Simulation summary

| compound | space group | system | method | remark | result |
|---|---|---|---|---|---|
| La3Si3Cl2 | No. 12 | - | HSE06 + spin-orbit coupling | - | intrinsic thermopower along the second most conductive direction at 600 K 31 μV/K; intrinsic thermopower along the second most conductive direction at 900 K 15 μV/K |
| Sr3Ag2Zn9 | No. 71 | neutral vacancy on the Ag sublattice (V_Ag), Ag-rich conditions | r²SCAN | ends as Zn on Ag's site, 4.7 Å from a vacancy of Zn | change in total magnetization 0.0 μB |
| LuFe2O4 | Pm | - | r²SCAN+U shifted to the HSE06 gap | - | linear absorption coefficient (direct transitions, 589 nm) 12 per μm |
| MnPd2Ag | No. 123 | - | r²SCAN + spin-orbit coupling | - | orbital moment per Mn atom (M ∥ c) 0.015 μB; orbital contribution to the Mn magnetic moment with spins oriented along the a axis 0.014 μB |
| Y3Pt2Ga4 | No. 12 | - | r²SCAN | - | electric field gradient (EFG) V_zz at platinum nuclei 47.6 ×10²¹ V/m²; Pt quadrupolar asymmetry parameter η_Q 0.11 |
| Bi2O2Se | No. 15 | - | r²SCAN+rVV10 and r²SCAN | - | polaron effective mass m_p* (holes) 1.9 m_0 |
| Sr3AlGe2 | No. 62 | - | r²SCAN | - | nearest-neighbour Al–Ge distance 2.58 Å; nearest-neighbour Sr–Al distance 3.18 Å; nearest-neighbour Sr–Ge distance 3.21 Å |
| V2Pd3Au2 | P-1 | - | r²SCAN | - | magnitude of e²qQ/h at the Au site 59.6 MHz; position of the highest-frequency peak in the gold NQR spectrum 32.8 MHz |